DFT results

calcium orthosilicate [Fddd] by r2SCAN+D4 → static dielectric constant ε$_{0}$ 8.3
ZnCo$_{3}$Al$_{2}$ [P4/mmm] by PBEsol → mean atomic volume 11.2 A^3/atom
MgIn2GeN4 [I-42m] by PET-OMAD-S (machine-learned potential) → ΔE$_{f}$ -0.33 eV atom⁻¹
AgAl$_{3}$ [C2/c] by N12 → electronic DOS in a window of about ±0.2 eV centered on the Fermi energy 0.346 states/eV per atom
Mg$_{2}$Pt$_{4}$Zn$_{2}$B [I4/mmm] by PBEsol → mean atomic volume 14.3 A^3/atom
HfNiAl5 [P4/mmm] by LDA → ΔE$_{f}$ -0.45 eV atom⁻¹
Rb2YScS4 [P2/m] by vdW-DF2 → ΔE$_{f}$ -2.05 eV atom⁻¹
Zn$_{3}$Al$_{2}$S$_{5}$Se [R3] by PBEsol → wavenumber of the lowest-lying optical phonon at the Brillouin zone centre (negative if imaginary) 74.94 cm⁻¹, average high-frequency dielectric constant 5.755, n$_{avg}$ (long-wavelength limit, mean over directions) 2.399, birefringence n$_{∥}$ − n$_{⊥}$ relative to the optic axis 0.024
NaLiCuPS$_{4}$ [I$\bar{4}$], +0.8% (001) biaxial strain by r²SCAN → lattice parameter along the a axis 6.049 Å, lattice parameter c 8.575 Å, calculated density 2.675 g/cm3, mean nearest-neighbor separation 2.240 Å, shortest Li–neighbor distance in the first coordination shell 2.479 Å, longest Li–neighbour distance in the first coordination sphere 2.479 Å
CdHg3Te4 [I-42m] by optPBE-vdW (remark: without LO-TO splitting) → highest Γ-point phonon frequency 138 cm⁻¹
Ba$_{2}$ScAsS$_{3}$O$_{3}$ [Fmm2] by LMBJ → electron band mass 0.69 mₑ
Ga2AlTe3 [C2/m], +2.4% uniaxial strain along [010] by PET-OMat-S+D3(BJ) (machine-learned potential) → wavenumber of the lowest-lying optical phonon at the Brillouin zone centre (negative if imaginary) 37.45 cm⁻¹
RbMg$_{4}$PAs$_{2}$ [P4/mmm] by PBEsol (remark: doubtful) → static dielectric constant ε$_{0}$ 14.8
vanadium diantimonide [I4/mcm] by HSE06 → ΔE$_{f}$ -0.15 eV atom⁻¹
Ti2Sn2O7 [C2/m] by TM (remark: doubtful: it includes the strain energy of another functional's geometry) → ΔE$_{f}$ -2.26 eV atom⁻¹
NaLiS [F$\bar{4}$3m] by PBEsol → mean atomic volume 19.4 A^3/atom
Al$_{2}$PSb [R3m], -1.5% (10$\bar{1}$0) biaxial strain by PET-OMAD-S+D3(BJ) (machine-learned potential) → elastic strain energy 3.954 meV/atom, mean biaxial stress (tension positive) -1.806 GPa
GaAlPSb [Pmm2] by MS2 → computed electronic band gap 0.63 eV
WIr [Cmmm], same cell size and shape as VIr by HISS+SOC → computed electronic band gap 0.00 eV
LuNi$_{4}$Al [F$\bar{4}$3m] by PBEsol → resistivity ρ at 300 K 28.1 uOhm cm
In$_{4}$NP$_{2}$As [Cm] by r²SCAN → calculated density 5.407 g/cm3, mean nearest-neighbor separation 2.376 Å, lattice parameter along the a axis 13.41 Å, lattice parameter b 4.048 Å, lattice parameter c 7.025 Å, angle β between the conventional lattice vectors a and c 100.6 degrees
NbGeP [P4/nmm] by LDA → electronic DOS in a window of about ±0.2 eV centered on the Fermi energy 0.289 states/eV per atom
Mg$_{3}$Zn$_{2}$Te$_{5}$ [I$\bar{4}$m2], uniaxial strain ∥ [001]: +0.75% by r²SCAN (remark: without LO-TO splitting) → highest Γ-point phonon frequency 299 cm⁻¹
ZnCd$_{2}$ [Fm$\bar{3}$m] by HSE06 → G$_{H}$ 14.19 GPa, Hill-averaged Young's modulus 38.69 GPa, elastic modulus C$_{11}$ 64.24 GPa, elastic modulus C$_{12}$ 38.56 GPa, elastic modulus C$_{44}$ 15.17 GPa, Hill-averaged Poisson ratio 0.363